Calculated properties

Within r2SCAN ΔSCF on r2SCAN+rVV10 geometries, a Cl atom (bonded to 3 W of the surface; one of 3 alike) of reacted NbCl5 (split into Cl2Nb (on W) and 3 × Cl (on W)) on pristine W(110) (areal coverage of 0.88 per square nanometer) (remark: not checked against measurements; other products may be lower) is found to have a ΔEB(Cl 2p3/2) + Φ(adsorbate-free surface), relative to the average over 5 Cl bonded to Nb in gaseous NbCl5 of -1.46 eV, an initial-state part of the Cl 2p3/2 shift (relative to Cl bonded to Nb in gaseous NbCl5, a mean over 5 such atoms, after adding the adsorbate-free surface's work function) of 1.14 eV and a final-state (screening) part of the Cl 2p3/2 shift (relative to Cl bonded to Nb in gaseous NbCl5, a mean over 5 such atoms, after adding the adsorbate-free surface's work function) of -2.60 eV.